Simulation summary

crystal & symmetry & method & result \\
\hline
Zn2Sr5 & C2/c, monoclinic & r2SCAN & energy of formation -0.09 eV/atom \\
MnAgF5 & C2/c, monoclinic & r2SCAN+U & plasma frequency 1.87 eV; rms Fermi velocity 3.18 ×10⁵ m/s; resistivity times mean free path 47.5 ×10⁻¹⁶ Ω m²; lowest plasma frequency 0.89 eV; highest plasma frequency 2.53 eV; resistivity times mean free path along best axis 24.8 ×10⁻¹⁶ Ω m² \\
Al3PtLu3Si2 & P-62m, hexagonal & r2SCAN & nearest neighbours (Al–Si) 2.63 Å; nearest neighbours (Pt–Al) 2.63 Å; nearest neighbours (Lu–Pt) 2.83 Å \\
Bi2Co2TiHf & Pm, monoclinic & r2SCAN shifted to the HSE06 gap & calculated onset above band gap 0.57 eV; onset of direct absorption at 10 per μm 1.88 eV; direct absorption at 589 nm 68 per μm; efficiency of an ideal solar cell 0.5 μm thick by direct absorption 19.0 % \\
Cs3AuIBr & P21/m & r2SCAN+rVV10 & volume 50.7 Å³/atom \\
Na2CeCrF8 & P-1 & r2SCAN+U & volume 13.7 Å³/atom \\
C12H8N2O4S3 & P2_12_12, orthorhombic & r2SCAN+rVV10 & mean Bader basin volume (C) 10.4 Å³; mean Bader basin volume (H) 6.0 Å³; mean Bader basin volume (O) 15.7 Å³; mean Bader basin volume (N) 7.2 Å³; mean Bader basin volume (S) 23.4 Å³ \\
Fr3N4H12F3 & I-43d, cubic & r2SCAN & volume 12.9 Å³/atom \\
Al4ZnY & Cmcm, orthorhombic & r2SCAN & absorption of a small sphere in water (400 to 700 nm) 9.5 μm²/μm³; absorption of a small sphere in water (700 to 1350 nm) 3.0 μm²/μm³ \\
SrAg2Al2 & I4/mmm & r2SCAN & absorption of a small sphere in water (400 to 700 nm) 31 μm²/μm³; absorption of a small sphere in water (700 to 1350 nm) 4.0 μm²/μm³ \\
Zn4PtLa2Ge3 & P-4m2, tetragonal & r2SCAN & electrons per atom (filled shells, La 5d) 2.4; band centre from the Fermi level (filled shells, La 5d) -2.76 eV; electrons per atom (filled shells, La 4f) 0.2; band centre from the Fermi level (filled shells, La 4f) -1.88 eV; electrons per atom (filled shells, Pt 5d) 9.1; band centre from the Fermi level (filled shells, Pt 5d) -3.09 eV \\
C21H14ClNO & P-1, triclinic & r2SCAN+rVV10 & calculated band gap 2.75 eV \\